{"compound": "Ag7Au2", "space_group": "P-62m, hexagonal", "system": "platinum at the silver position (PtAg) (11-fold site), substituted fraction x = 1/21", "method": "GGA-PBEsol", "electronic density of states near the Fermi level (within about 0.4 eV) [states/eV per atom]": 0.294}
{"compound": "CaGeIr2Ti", "space_group": "I-4m2, tetragonal", "method": "HISS", "electronic density of states near the Fermi level (within about 0.4 eV) [states/eV per atom]": 0.439}
{"compound": "Al4TaTi", "space_group": "Cmcm, orthorhombic", "method": "GGA-PBEsol", "electronic density of states near the Fermi level (within about 0.4 eV) [states/eV per atom]": 0.448, "VRH shear modulus G [GPa]": 86.41, "modulus of elasticity (Hill average) [GPa]": 212.2, "ν_VRH": 0.228, "vL (polycrystal) [km s⁻¹]": 6.419, "polycrystalline transverse sound velocity [km s⁻¹]": 3.811}
{"compound": "HfNi2Si2", "space_group": "I4/mmm, tetragonal", "system": "sodium at the hafnium position (NaHf), substituted fraction x = 1/5", "method": "LDA", "electronic density of states near the Fermi level (within about 0.4 eV) [states/eV per atom]": 0.564}
{"compound": "Au3CoCu4Ru", "space_group": "Imm2, orthorhombic", "method": "HSE", "electronic density of states near the Fermi level (within about 0.4 eV) [states/eV per atom]": 0.302, "spin polarisation of the electronic states near the Fermi level [%]": -31.48, "highest spin magnetic moment among all atomic sites [μB]": 2.296}
{"compound": "Pt2RhSc", "space_group": "P4/mmm, tetragonal", "system": "neutral platinum vacancy (VPt), supercell of 32 atoms", "method": "WC", "electronic density of states near the Fermi level (within about 0.4 eV) [states/eV per atom]": 0.839}
{"compound": "MgRh4Sr", "space_group": "F-43m, cubic", "system": "copper at the rhodium position (CuRh), 25% Cu doping", "method": "LDA", "electronic density of states near the Fermi level (within about 0.4 eV) [states/eV per atom]": 0.927}
{"compound": "AlSi2Ta5", "space_group": "Fmmm, orthorhombic", "system": "lead at the aluminum position (PbAl), substituted fraction x = 1/4", "method": "HSE", "electronic density of states near the Fermi level (within about 0.4 eV) [states/eV per atom]": 0.231}
{"compound": "SbSiTe2Y4", "space_group": "P2/m, monoclinic", "system": "neutral tellurium vacancy (VTe) (site 1 of 2), supercell of 32 atoms", "method": "HSE", "electronic density of states near the Fermi level (within about 0.4 eV) [states/eV per atom]": 0.280}
{"compound": "NbW2Mo5", "space_group": "I4/mmm", "method": "HSE12", "electronic density of states near the Fermi level (within about 0.4 eV) [states/eV per atom]": 0.356}
{"compound": "AuIr2Zn3", "space_group": "Cmmm, orthorhombic", "system": "neutral zinc-on-iridium antisite defect (ZnIr), supercell of 24 atoms", "method": "HSE", "electronic density of states near the Fermi level (within about 0.4 eV) [states/eV per atom]": 0.203}
{"compound": "MgSc3Ir2", "space_group": "P4/mmm", "system": "Cd substituting for Mg, 1 in 4", "method": "HSEsol", "electronic density of states near the Fermi level (within about 0.4 eV) [states/eV per atom]": 0.313}
{"compound": "δ-MoN", "space_group": "P63mc", "system": "Ir substituting for Mo (site 1 of 2), 12.5% Ir", "method": "r²SCAN", "electronic density of states near the Fermi level (within about 0.4 eV) [states/eV per atom]": 0.348}
{"compound": "Cu3AsTe4", "space_group": "Pmn21", "system": "Al substituting for As, 1 in 4", "method": "r²SCAN", "electronic density of states near the Fermi level (within about 0.4 eV) [states/eV per atom]": 0.395}
{"compound": "L11 CuPt", "system": "magnesium at the platinum position (MgPt), substituted fraction x = 1/16", "method": "r²SCAN+SOC", "electronic density of states near the Fermi level (within about 0.4 eV) [states/eV per atom]": 0.469}
{"compound": "AlCuV", "space_group": "P4/nmm, tetragonal", "method": "r²SCAN", "electronic density of states near the Fermi level (within about 0.4 eV) [states/eV per atom]": 0.539}